First-principles data

compound	space group	case	method	remark	result
SnCu3	-	(0001) film, around 8 angstroms thick, outermost tin swapped out for indium	AM05	-	D(E) averaged from about 0.2 eV below to about 0.2 eV above EF 0.428 states/eV per atom
ScNi2B2C	I4/mmm	-	LDA	-	D(E) averaged from about 0.2 eV below to about 0.2 eV above EF 0.533 states/eV per atom
Pd3Ca2	P4/mbm	(100) surface plane, 3.5 Å thick layer	GGA-PBEsol	-	D(E) averaged from about 0.2 eV below to about 0.2 eV above EF 0.448 states/eV per atom
ZnAg2Ca3	P4/mmm	(101) surface plane, 3.4 Å thick layer	r²SCAN	doubtful	D(E) averaged from about 0.2 eV below to about 0.2 eV above EF 0.855 states/eV per atom
ZrHfCTe	P-3m1	-	rev-vdW-DF2	-	D(E) averaged from about 0.2 eV below to about 0.2 eV above EF 0.226 states/eV per atom
Sn2NbS4Se2	C2/m	sheet, 3-layer slab	rVV10	-	D(E) averaged from about 0.2 eV below to about 0.2 eV above EF 0.260 states/eV per atom
Sn2Pd2Y	P4/nmm	(100) surface plane, 4.4 Å thick layer	SG4	-	D(E) averaged from about 0.2 eV below to about 0.2 eV above EF 0.590 states/eV per atom
SnRh2	Pnma	(110) surface plane, 5.0 Å thick layer	GGA-PBEsol	-	D(E) averaged from about 0.2 eV below to about 0.2 eV above EF 1.317 states/eV per atom
Pt2Nb	Immm	-	LDA (VWN)	-	D(E) averaged from about 0.2 eV below to about 0.2 eV above EF 0.555 states/eV per atom; mean Fermi speed 6.105 10⁵ m/s
In4Pd4Mg5	I4/m	(101) surface plane, 9.9 Å thick layer	GGA-PBEsol	-	D(E) averaged from about 0.2 eV below to about 0.2 eV above EF 0.406 states/eV per atom
AuRh2Y4	R-3m	(10-11) surface plane, 12.4 Å thick layer	HSE	-	D(E) averaged from about 0.2 eV below to about 0.2 eV above EF 0.625 states/eV per atom
VTaGe	P4/nmm	-	MGGAC	-	D(E) averaged from about 0.2 eV below to about 0.2 eV above EF 0.532 states/eV per atom
MgLaZn2In	I-4m2	-	r²SCAN	-	D(E) averaged from about 0.2 eV below to about 0.2 eV above EF 0.512 states/eV per atom
SnGe3	P2/m	(100) surface, 20.5 Å film, hydrogen-capped	r²SCAN	-	D(E) averaged from about 0.2 eV below to about 0.2 eV above EF 0.017 states/eV per atom
Ni5Si	P-62m	(10-10) surface plane, 3.7 Å thick layer	GGA-PBEsol	-	D(E) averaged from about 0.2 eV below to about 0.2 eV above EF 1.233 states/eV per atom; spin polarization near the Fermi level -57.97 %; largest single-site spin moment (m_max) 0.465 μ_B
RuI3	P-31m	sheet, 1 layer	MGGAC	-	D(E) averaged from about 0.2 eV below to about 0.2 eV above EF 0.481 states/eV per atom; spin polarization near the Fermi level -99.93 %; largest single-site spin moment (m_max) 0.689 μ_B
Rb2NbCl6	Fm-3m	(111) surface, 5.7 Å film	GGA-PBEsol	-	D(E) averaged from about 0.2 eV below to about 0.2 eV above EF 1.239 states/eV per atom
InRh4Se8	F-43m	(001) surface plane, 15.8 Å thick layer	LDA	-	D(E) averaged from about 0.2 eV below to about 0.2 eV above EF 0.497 states/eV per atom
Ni3RhSe8	P-3m1	sheet, 2-layer slab	optB86b-vdW	-	D(E) averaged from about 0.2 eV below to about 0.2 eV above EF 0.370 states/eV per atom
CuPd2Mg	Fm-3m	(110) surface plane, 6.4 Å thick layer	GGA-PBEsol	-	D(E) averaged from about 0.2 eV below to about 0.2 eV above EF 0.333 states/eV per atom
Fe3Sn	-	(10-10) film, about 9 Å thick, with Pb for the outermost Sn	r²SCAN	-	D(E) averaged from about 0.2 eV below to about 0.2 eV above EF 0.578 states/eV per atom; spin polarization near the Fermi level -29.45 %; largest single-site spin moment (m_max) 2.774 μ_B
CaNbO3	Pnma	(001) surface, 10.9 Å film	mBEEF	-	D(E) averaged from about 0.2 eV below to about 0.2 eV above EF 0.350 states/eV per atom
Pt5Y4Ca	-	(101) film, approximately 10 Å thick, {510} in cubic notation, with nickel replacing the outermost platinum	HSE	-	D(E) averaged from about 0.2 eV below to about 0.2 eV above EF 0.457 states/eV per atom
Ba2Rh2Zn	R-3m	(11-20) surface, 4.4 Å film	LDA	-	D(E) averaged from about 0.2 eV below to about 0.2 eV above EF 0.433 states/eV per atom
GaPtCa	P-6m2	(11-20) surface plane, 6.4 Å thick layer	HSE	-	D(E) averaged from about 0.2 eV below to about 0.2 eV above EF 0.470 states/eV per atom
Pt2Co	I4/mmm	(110) surface plane, 7.6 Å thick layer	HSE	-	D(E) averaged from about 0.2 eV below to about 0.2 eV above EF 0.363 states/eV per atom; spin polarization near the Fermi level 0.19 %; largest single-site spin moment (m_max) 2.593 μ_B
IrHf2Si2	Immm	(100) surface plane, 7.5 Å thick layer	LDA	-	D(E) averaged from about 0.2 eV below to about 0.2 eV above EF 0.711 states/eV per atom
YNi4P2	P42/mnm	(001) surface, 3.6 Å film	r²SCAN	-	D(E) averaged from about 0.2 eV below to about 0.2 eV above EF 0.854 states/eV per atom
Zn3ScMg	Cmcm	(001) surface plane, 4.3 Å thick layer	r2SCAN+rVV10	-	D(E) averaged from about 0.2 eV below to about 0.2 eV above EF 0.777 states/eV per atom
Heusler InNi2Mg	-	(110) surface plane, 4.3 Å thick layer	LDA	-	D(E) averaged from about 0.2 eV below to about 0.2 eV above EF 0.590 states/eV per atom
Os2U	P6_3/mmc	(10-10) surface plane, 4.7 Å thick layer	HSE	-	D(E) averaged from about 0.2 eV below to about 0.2 eV above EF 0.986 states/eV per atom
FeYGe	I4/mmm	(100) surface plane, 6.0 Å thick layer	r²SCAN	-	D(E) averaged from about 0.2 eV below to about 0.2 eV above EF 0.718 states/eV per atom; spin polarization near the Fermi level -26.71 %; largest single-site spin moment (m_max) 2.339 μ_B